According to ωB97M-V//ωB97X-D3(BJ), the gas-phase dissociation ReO2(NMe2)⁺ → ReO(NMe2)⁺ + O (remark: not checked against measurements) has a dissociation energy at 0 K of 6.12 eV.
At the ωB97M-V//ωB97X-D3(BJ) level, the dissociation of gas-phase Ge(NH2)⁻ into Ge and NH2⁻ (remark: not checked against measurements; an atom's spin-orbit lowering may be too small) shows a dissociation energy at 0 K of 3.11 eV.
At the ωB97M-V//ωB97X-D3(BJ) level, the gas-phase dissociation Sn(vinyl)⁺ → Sn⁺ + C2H3 (remark: not checked against measurements) shows a dissociation energy at 0 K of 3.00 eV.
At the ωB97M-V//ωB97X-D3(BJ) level, the gas-phase dissociation WCp(CO)(NO)⁺ → WCp(CO)⁺ + NO (remark: not checked against measurements; far from the other functionals; the double hybrid and the other functionals disagree) shows a dissociation energy at 0 K of 3.11 eV.
According to ωB97M-V//ωB97X-D3(BJ), the gas-phase dissociation TiF2Cl⁻ → TiFCl + F⁻ (remark: not checked against measurements; a ground state's spin is unsure) has a dissociation energy at 0 K of 4.29 eV.
At the ωB97M-V//ωB97X-D3(BJ) level, the gas-phase dissociation SnH2(OH)⁺ → SnH2⁺ (as loosely held pieces) + OH (remark: not checked against measurements) shows a dissociation energy at 0 K of 2.98 eV.
According to ωB97M-V//ωB97X-D3(BJ), the gas-phase dissociation ZrCp2Me⁺ → ZrCpMe⁺ + Cp (remark: not checked against measurements) has a dissociation energy at 0 K of 4.77 eV.
At the ωB97M-V//ωB97X-D3(BJ) level, the dissociation of MoF4(NH2)⁻ into MoF3(NH2) and F⁻ in the gas phase (remark: not checked against measurements) shows a dissociation energy at 0 K of 3.80 eV.
At the ωB97M-V//ωB97X-D3(BJ) level, the gas-phase dissociation HfCl3(NEt2)⁺ → HfCl2(NEt2) + Cl⁺ (remark: not checked against measurements) shows a dissociation energy at 0 K of 10.01 eV.
At the ωB97M-V//ωB97X-D3(BJ) level, the gas-phase dissociation ZnEt2(PMe3)⁺ → ZnEt2 + PMe3⁺ (remark: not checked against measurements) shows a dissociation energy at 0 K of 1.38 eV.
At the ωB97M-V//ωB97X-D3(BJ) level, the gas-phase dissociation MoCl5(NCO)⁺ (rearranged) → MoCl5⁺ + NCO (remark: not checked against measurements; far from the other functionals) shows a dissociation energy at 0 K of 1.99 eV.
At the ωB97M-V//ωB97X-D3(BJ) level, the dissociation of BH3(OH2)⁺ into BH3 and H2O⁺ in the gas phase (remark: not checked against measurements) shows a dissociation energy at 0 K of 3.50 eV.
According to ωB97M-V//ωB97X-D3(BJ), the gas-phase dissociation C5F10O⁺ → CF3CFC(O)CF3⁺ (rearranged) + CF3 (parent molecule: perfluoro(3-methyl-2-butanone)) (remark: not checked against measurements) has a dissociation energy at 0 K of 2.33 eV.
According to ωB97M-V//ωB97X-D3(BJ), the gas-phase dissociation RuCp(SiH3)(CO)2⁻ → RuCp(SiH3)(CO)⁻ (rearranged) + CO (remark: not checked against measurements) has a dissociation energy at 0 K of 0.74 eV.
According to ωB97M-V//ωB97X-D3(BJ), the gas-phase dissociation Sb(OH)⁻ → Sb⁻ + OH (remark: not checked against measurements) has a dissociation energy at 0 K of 3.07 eV.
According to ωB97M-V//ωB97X-D3(BJ), the dissociation of gas-phase Cr(PF3)⁻ into Cr and PF3⁻ (remark: not checked against measurements) has a dissociation energy at 0 K of 1.16 eV.
At the ωB97M-V//ωB97X-D3(BJ) level, the dissociation of IrI(CO)⁻ into Ir(CO) and I⁻ in the gas phase (remark: not checked against measurements) shows a dissociation energy at 0 K of 2.63 eV.
According to ωB97M-V//ωB97X-D3(BJ), the gas-phase dissociation ZnEt(OiPr)⁻ → ZnEt + OiPr⁻ (remark: not checked against measurements; the ion is at best metastable) has a dissociation energy at 0 K of 1.90 eV.
At the ωB97M-V//ωB97X-D3(BJ) level, gas-phase elimination of atomic hydrogen from AlH(NH3)⁺ yielding Al(NH3)⁺ (remark: not checked against measurements) shows a dissociation energy at 0 K of 1.26 eV.
At the ωB97M-V//ωB97X-D3(BJ) level, the gas-phase dissociation CuCp(NH3)⁻ → CuCp⁻ + NH3 (remark: not checked against measurements; a structure keeps a stray imaginary mode; more diffuse functions might bind the anion more) shows a dissociation energy at 0 K of 0.70 eV.
At the ωB97M-V//ωB97X-D3(BJ) level, the gas-phase dissociation Sn(OEt)⁻ → Sn⁻ + OEt (remark: not checked against measurements; a structure keeps a stray imaginary mode) shows a dissociation energy at 0 K of 2.87 eV.
At the ωB97M-V//ωB97X-D3(BJ) level, the gas-phase dissociation PtO3⁻ → PtO2⁻ + O (remark: not checked against measurements) shows a dissociation energy at 0 K of 2.63 eV.
According to ωB97M-V//ωB97X-D3(BJ), the gas-phase dissociation Al(nBu)Cl2⁺ → AlCl2 + nBu⁺ (rearranged) (remark: not checked against measurements) has a dissociation energy at 0 K of 1.30 eV.
According to ωB97M-V//ωB97X-D3(BJ), gas-phase elimination of atomic fluorine from IrF3⁺ yielding IrF2⁺ (remark: not checked against measurements; a ground state's spin is unsure) has a dissociation energy at 0 K of 2.85 eV.
According to ωB97M-V//ωB97X-D3(BJ), the dissociation of gaseous CoCl(OH)⁻ into CoCl⁻ and OH (remark: not checked against measurements) has a dissociation energy at 0 K of 4.55 eV.
At the ωB97M-V//ωB97X-D3(BJ) level, the gas-phase dissociation CClI⁻ → CI⁻ + Cl (remark: not checked against measurements) shows a dissociation energy at 0 K of 3.63 eV.
According to ωB97M-V//ωB97X-D3(BJ), the gas-phase dissociation MoCp(allyl)(CO)2⁺ → Mo(allyl)(CO)2⁺ + Cp (remark: not checked against measurements) has a dissociation energy at 0 K of 4.80 eV.
According to ωB97M-V//ωB97X-D3(BJ), the gas-phase dissociation NiH(dmap)⁺ → NiH⁺ + dmap (dmap: 1-dimethylamino-2-propoxo) (remark: not checked against measurements) has a dissociation energy at 0 K of 4.18 eV.
At the ωB97M-V//ωB97X-D3(BJ) level, the dissociation of MoI⁻ into Mo and I⁻ in the gas phase (remark: not checked against measurements) shows a dissociation energy at 0 K of 1.03 eV.
At the ωB97M-V//ωB97X-D3(BJ) level, the gas-phase dissociation GaCpMe2⁺ → GaMe2 + Cp⁺ (remark: not checked against measurements) shows a dissociation energy at 0 K of 3.53 eV.
According to ωB97M-V//ωB97X-D3(BJ), the gas-phase dissociation AlH2(SMe)⁻ → AlH(SMe) + H⁻ (remark: not checked against measurements) has a dissociation energy at 0 K of 3.15 eV.
According to ωB97M-V//ωB97X-D3(BJ), gas-phase elimination of atomic hydrogen from ScH2⁺ yielding ScH⁺ (remark: not checked against measurements; a ground state's spin is unsure) has a dissociation energy at 0 K of 2.27 eV.